First-principles data

LAK predicts that monoclinic MgPbCdCuTe4 (space group #10) (remark: doubtful: it includes the strain energy of another functional's geometry) has an enthalpy of formation of -0.3 eV/atom.
TM gives orthorhombic AuAsS (space group #62) (on the lattice of CuAsS) a D(E) averaged from about 0.4 eV below to about 0.4 eV above E_F of 0.197 states/eV per atom.
DFT-PBEsol predicts that CsKNa2Te2 (space group P4mm) (-1.2% biaxial strain in the (110) plane) (remark: without LO-TO splitting) has a highest Γ-point phonon frequency of 180 cm⁻¹.
MACE-MPA-0 (machine-learned potential) gives Nb2WAu2 (space group I4/mmm) a compression modulus of 155 GPa.
mBEEF predicts that B1 ZnSe (+1% biaxial strain in the (001) plane) has a D(E) averaged from about 0.2 eV below to about 0.2 eV above E_F of 0.286 states/eV per atom, a ⟨v_F⟩ of 3.900 10⁵ m/s, an elastic strain energy of 1.309 meV/atom and an average in-plane stress (tensile positive) of 0.852 GPa.
SCAN+rVV10 gives Mg3Zr (space group P4/mmm) a D(E) averaged from about 0.2 eV below to about 0.2 eV above E_F of 0.582 states/eV per atom and a ⟨v_F⟩ of 5.148 10⁵ m/s.
DFT-PBEsol predicts that rhombohedral BaRhSi2 (space group #166) has an enthalpy of formation of -0.7 eV/atom.
DFT-HSE06 predicts that tetragonal Co3Ga2Al (space group #123) has a lowest zone-center optical phonon frequency (negative if imaginary) of 137.7 cm⁻¹.
PET-OMat-S (machine-learned potential) gives hexagonal Hf5In (space group #189) an average volume per atom of 22 Å³ per atom.
PET-OMAD-S (machine-learned potential) predicts that trigonal Sc2Hf3N4 (space group #164) (remark: without LO-TO splitting) has a highest Γ-point phonon frequency of 570 cm⁻¹.
EAM (force field) gives tetragonal Ti2W (space group #139) (+1.5% biaxial strain in the (001) plane) a lowest zone-center optical phonon frequency (negative if imaginary) of 182.8 cm⁻¹.
DFT-HSE06 gives trigonal InGa2Al3As6 (space group #156) a calculated E_g of 1.4 eV.